With r2SCAN+D3(BJ), we obtain for TiZrI8 (C2) (-1.5% biaxial strain in the (100) plane) a longest distance from I to its first shell of neighbours of 3.019 Å and a strain normal to the (100) plane of 0.599 %.

Calculations on Ag5PS4I2 (Amm2) with DFT (PBEsol) yield a longest distance from I to its first shell of neighbours of 3.153 Å.

Calculations on PbSrAsI (Pmm2) (at 1 GPa) with DFT (PBEsol) yield a longest distance from I to its first shell of neighbours of 3.149 Å and a change in volume of -4.736 %.

Calculations on Tl2ClI (Amm2) (-1.6% biaxial strain in the (001) plane) with rev-vdW-DF2 yield a longest distance from I to its first shell of neighbours of 3.746 Å and a strain normal to the (001) plane of 0.644 %.

Calculations on BeIBr (Ima2) (-2.4% biaxial strain in the (001) plane) with r2SCAN+D3(BJ) yield a longest distance from I to its first shell of neighbours of 2.408 Å and a strain normal to the (001) plane of 2.126 %.

Calculations on WAsI (Pm) (-4.5% biaxial strain in the (001) plane) with r2SCAN+D3(BJ) (remark: doubtful) yield a longest distance from I to its first shell of neighbours of 2.851 Å.

With PBE+D3(BJ), we obtain for Au2BrI (Amm2) (-2% biaxial strain in the (010) plane) a longest distance from I to its first shell of neighbours of 2.656 Å and a strain normal to the (010) plane of 0.685 %.

With DFT (PBE), we obtain for CdHgAsI (R3m) (+2.25% biaxial strain in the (11-20) plane) (remark: doubtful) a longest distance from I to its first shell of neighbours of 3.416 Å.

With DFT (PBE), we obtain for Cs3La3Si2I4 (Cc) (+1% biaxial strain in the (001) plane) a longest distance from I to its first shell of neighbours of 3.846 Å and a strain normal to the (001) plane of -0.863 %.

Calculations on SbI3Cl8 (P-1) (-0.5% uniaxial strain along [100]) with PBE+D3(BJ) yield a longest distance from I to its first shell of neighbours of 2.917 Å.

With DFT (PBEsol), we obtain for Pb2Cs2Br5I (Cmmm) (-0.8% biaxial strain in the (010) plane) a longest distance from I to its first shell of neighbours of 3.141 Å and a strain normal to the (010) plane of 0.238 %.

Calculations on Ni2PI (Cm) (+2.4% biaxial strain in the (001) plane) with DFT (PBE) yield a longest distance from I to its first shell of neighbours of 2.534 Å and a strain normal to the (001) plane of -2.211 %.

With DFT (PBEsol), we obtain for CaI2 (Pnnm) a longest distance from I to its first shell of neighbours of 3.125 Å.

With DFT (PBEsol), we obtain for SrCaPI (Pmm2) a longest distance from I to its first shell of neighbours of 3.329 Å.

Calculations on InAuI4 (C2/m) (at 2 GPa) with PBE+D3(BJ) yield a longest distance from I to its first shell of neighbours of 3.049 Å and a change in volume of -8.220 %.

Calculations on FeCuI4 (Cm) (-3% biaxial strain in the (001) plane) with rev-vdW-DF2 yield a longest distance from I to its first shell of neighbours of 2.813 Å and a strain normal to the (001) plane of 2.250 %.